{"formula": "SiO₂/Si₀.₅Ge₀.₅(001) strained to Si", "case": "Si dangling bond (backed by two Si and one Ge, a centre of the Pb family) with B in place of the Si near the interface, 0.9 Å into the Si0.5Ge0.5 from interface 1", "xc": "r²SCAN", "remark": "one site in one model; the same calculation in HSE06 missed its lab check", "E(0/-1) − E_V, with E_V of Si₀.₅Ge₀.₅ [eV]": 0.37}
{"formula": "interstitial H near the interface of pseudomorphic Si₀.₅Ge₀.₅ on Si(001)", "case": "7.4 Å into the Si0.5Ge0.5 from interface 1, bonded to 1 Ge + 1 Si at charge +1, bonded to 1 Si at charge -1", "xc": "HISS", "remark": "one site in one model; a metastable level in HSE06; the same calculation in HSE06 missed its lab check", "E(+1/0) − E_V, with E_V of Si₀.₅Ge₀.₅ [eV]": 0.82, "E(0/-1) − E_V, with E_V of Si₀.₅Ge₀.₅ [eV]": 0.09}
{"formula": "Si dangling bond with mixed Ge/O/Si backbonding near the interface of a HfO₂/SiO₂ stack on Si₀.₅Ge₀.₅(001) pseudomorphic to Si", "case": "0.4 Å into the Si0.5Ge0.5 from interface 4, the lower (001) face of Si0.5Ge0.5 against SiO2", "xc": "HSE06", "remark": "one site in one model; one charge is only metastable; this method failed its lab check on Si and SiC", "E(+1/0) − E_V, with E_V of Si₀.₅Ge₀.₅ [eV]": -0.17}